MACE-MPA-0 (machine-learned potential) gives Zn substituting for Ga in Sc2GaN3 (space group I4/mmm) (1 in 5) an energy of substitution of 0.4 eV.
r2SCAN meta-GGA predicts that Si substituting for P in β-Li3PO4 (space group Pmn21) (1 in 4) (remark: doubtful: it includes the strain energy of another functional's geometry) has an energy of substitution of 2.2 eV.
rev-vdW-DF2 gives Se substituting for N (next to 1 Si) in ZrGe3Si2N8 (space group R-3m) (1 in 16) (remark: doubtful: it includes the strain energy of another functional's geometry) an energy of substitution of 3.7 eV.
SevenNet-0+D3(BJ) (machine-learned potential) gives Pb substituting for Al in T2-MgAl2C2 (space group P-3m1) (1 in 12) an energy of substitution of 4.3 eV.
PET-OMat-S (machine-learned potential) predicts that Mn substituting for Co (7-fold site) in Co9S8 (space group I4/mmm) (1 in 18) has an energy of substitution of -0.2 eV.
DFT-LDA gives Br$_{\mathrm{S}}$ in pyrite copper disulphide (1 in 16) an energy of substitution of 0.7 eV.
DFT (PBEsol) gives La$_{\mathrm{Y}}$ in hexagonal Laves phase YOs$_2$ (1 in 12) an energy of substitution of 1.0 eV.
DFT-LDA predicts that Zn$_{\mathrm{Al}}$ in GaAlPSb (space group No. 160) (1 in 7) (remark: doubtful: it includes the strain energy of another functional's geometry) has an energy of substitution of 0.3 eV.
r2SCAN+rVV10 gives Hf substituting for Zr (next to 3 C and 3 N) in Zr4CN3 (space group R-3m) (1 in 16) (remark: doubtful: it includes the strain energy of another functional's geometry) an energy of substitution of -0.1 eV.
PET-OMAD-S+D3(BJ) (machine-learned potential) gives Se$_{\mathrm{S}}$ (site 1 of 2) in 3R-tungsten(IV) sulfide (space group No. 160) (1 in 24) an energy of substitution of 0.7 eV.
SevenNet-0+D3(BJ) (machine-learned potential) gives Sn$_{\mathrm{In}}$ in Sc$_2$InN$_3$ (space group No. 164) (1 in 6) an energy of substitution of 0.5 eV.
RPBE gives B$_{\mathrm{C}}$ (site 2 of 2) in Nb$_4$C$_3$ (space group No. 166) (1 in 12) (remark: doubtful: it includes the strain energy of another functional's geometry) an energy of substitution of 0.3 eV.
r2SCAN meta-GGA predicts that Hg$_{\mathrm{Na}}$ in NaIO$_2$F$_2$ (space group No. 63) (1 in 4) (remark: doubtful) has an energy of substitution of 4.9 eV.
DFT-LDA predicts that In$_{\mathrm{Si}}$ in tetragonal tungsten silicide (space group No. 139) (1 in 18) (remark: doubtful: it includes the strain energy of another functional's geometry) has an energy of substitution of 2.4 eV.
rev-vdW-DF2 gives P$_{\mathrm{Se}}$ (site 1 of 3) in SnPtSSe$_3$ (space group No. 156) (1 in 12) (remark: doubtful: it includes the strain energy of another functional's geometry) an energy of substitution of 0.5 eV.
r2SCAN meta-GGA predicts that O$_{\mathrm{N}}$ (site 7 of 8) in GeSi$_5$N$_8$ (space group No. 6) (1 in 16) has an energy of substitution of 1.4 eV.
SevenNet-0+D3(BJ) (machine-learned potential) gives N$_{\mathrm{O}}$ (next to 1 Ga and 3 In) in indium gallium zinc oxide (space group No. 160) (1 in 16) an energy of substitution of 4.3 eV.
r2SCAN meta-GGA predicts that Al$_{\mathrm{Si}}$ (next to 5 Si and 5 W) in W$_3$MoSi$_8$ (space group No. 47) (1 in 16) (remark: doubtful: it includes the strain energy of another functional's geometry) has an energy of substitution of 0.1 eV.
PET-OMat-S+D3(BJ) (machine-learned potential) predicts that Al$_{\mathrm{Si}}$ (site 1 of 2) in 4H-carborundum (1 in 16) has an energy of substitution of 1.6 eV.
r2SCAN+D3(BJ) gives Ge$_{\mathrm{In}}$ in InGaAlP$_3$ (space group No. 156) (1 in 4) (remark: doubtful: it includes the strain energy of another functional's geometry) an energy of substitution of 1.4 eV.
r2SCAN+rVV10 gives W$_{\mathrm{Zr}}$ in B2 ZrRu (1 in 16) (remark: doubtful) an energy of substitution of 2.3 eV.
PET-OMAD-S (machine-learned potential) predicts that Zr$_{\mathrm{Ti}}$ in TiTaSi$_4$ (space group No. 22) (1 in 6) has an energy of substitution of 0.2 eV.
DFT (PBE) predicts that B$_{\mathrm{C}}$ (site 1 of 6) in MoSi$_2$C$_3$ (space group No. 156) (1 in 24) has an energy of substitution of 0.4 eV.
PET-OMat-S (machine-learned potential) predicts that Cl substituting for N (next to 4 Hf and 2 Ti) in HfTiN2 (space group P4/mmm) (under +2% of biaxial strain in the (001) plane, 1 in 16) has an energy of substitution of 5.0 eV.
DFT (PBEsol) predicts that Cd$_{\mathrm{Al}}$ in Li$_3$Al$_2$ (space group No. 166) (under +1% of biaxial strain in the (0001) plane ({111} on the underlying cubic axes), 1 in 14) has an energy of substitution of -0.2 eV.
DFT (PBEsol) gives Fe$_{\mathrm{Ag}}$ in metallic silver (1 in 27) (remark: doubtful) an energy of substitution of 1.4 eV.
MACE-MPA-0+D3(BJ) (machine-learned potential) gives Ge$_{\mathrm{In}}$ (site 2 of 3) in a sheet of In$_5$GaS$_6$ (1 in 15) an energy of substitution of 0.8 eV.
PBE+D3 gives Zn$_{\mathrm{In}}$ (site 1 of 2) in GaInAs$_2$ (space group No. 156) (1 in 8) (remark: doubtful: it includes the strain energy of another functional's geometry) an energy of substitution of 0.1 eV.
r2SCAN+rVV10 gives Mg$_{\mathrm{Si}}$ (site 3 of 5) in Sn$_3$Si$_5$ (space group No. 156) (1 in 20) (remark: doubtful: it includes the strain energy of another functional's geometry) an energy of substitution of 1.1 eV.
DFT-LDA predicts that In$_{\mathrm{Mg}}$ (next to 1 S and 3 Se) in Mg$_2$Cd$_4$S$_5$Se (space group No. 156) (1 in 6) (remark: doubtful: it includes the strain energy of another functional's geometry) has an energy of substitution of 2.6 eV.
DFT (PBE) gives In$_{\mathrm{Sn}}$ (site 1 of 2) in BeCdSn$_2$P$_4$ (space group No. 82) (1 in 8) an energy of substitution of 0.3 eV.
DFT (PBEsol) predicts that S$_{\mathrm{N}}$ (site 3 of 4) in WMoN$_2$ (space group No. 156) (1 in 16) has an energy of substitution of 1.9 eV.